{"formula": "CsPrS2 (cesium praseodymium sulfide)", "sg": "#194", "case": "neutral vacancy on the Cs sublattice, 32 atoms/cell", "xc": "DFT-PBEsol", "average outward movement of the atoms coordinating the defect site [angstrom]": 0.086, "maximum host-atom displacement [angstrom]": 0.091}